Compound & Space group & Functional & Remark & Net moment [μB per atom] \\
\hline
TiCu$_5$ & P$\bar{6}$2m & DFT (r2SCAN) & - & 0.00 \\
C$_3$S$_2$ & Cmce & optB86b-vdW & - & 0.00 \\
CaLaCoNbO$_6$ & Pc & hybrid DFT (HSE06) & - & 0.00 \\
RbEr2Cu3S5 & Cmcm & DFT (r2SCAN) & 4f moments left out & 0.00 \\
Ag$_2$ZnGa & Fm$\bar{3}$m & DFT (r2SCAN) & - & 0.00 \\
ZnSe$_2$ & P$\bar{4}$2$_1$m & r2SCAN+rVV10 & - & 0.00 \\
Li$_3$Ga$_2$ & R$\bar{3}$m & DFT (r2SCAN) & - & 0.00 \\
BaPd$_4$Bi$_2$ & I4/mcm & DFT (r2SCAN) & - & 0.00 \\
MgBeGe$_2$P$_4$ & I$\bar{4}$ & B3LYP & - & 0.00 \\
Zn$_4$Sn$_2$O$_7$(O$_3$) & Imm2 & DFT (r2SCAN) & - & 0.00 \\
Nb$_2$Co & I4/mcm & DFT (r2SCAN) & - & 0.00 \\
Ir$_3$B$_2$ & Fdd2 & DFT (r2SCAN) & - & 0.00 \\
Mg$_2$Ni$_3$O$_8$ & R$\bar{3}$m & r2SCAN+U & - & 0.00 \\
BaSn3O4 & P-62c & r2SCAN+rVV10 & - & 0.00 \\
La$_9$In$_3$C$_2$ & P4/mmm & DFT (r2SCAN) & - & 0.00 \\
ZrCu$_4$Si$_2$ & P4$_2$/mnm & DFT (r2SCAN) & - & 0.00 \\
Ag2WSe4 & I-42m & r2SCAN+rVV10 & - & 0.00 \\
Ca$_3$V$_2$O$_8$ & C2/m & DFT (r2SCAN) & - & 0.00 \\
Y$_4$AgIn$_3$ & P4/mmm & DFT (r2SCAN) & the magnetic order is undecided & 0.02 \\
BaSrZnP2 & Cmc21 & r2SCAN+rVV10 & - & 0.00 \\
Ba3Ga2N4 & Pnna & hybrid DFT (HSE06) & - & 0.00 \\
Ca$_3$Mn$_2$O$_7$ & Cmc2$_1$ & r2SCAN+U & - & 0.00 \\
Bi(TeO$_3$)I & P2$_1$/c & r2SCAN+rVV10 & - & 0.00 \\
Ag$_3$SbO$_4$ & P4$_1$22 & HSEsol & - & 0.00 \\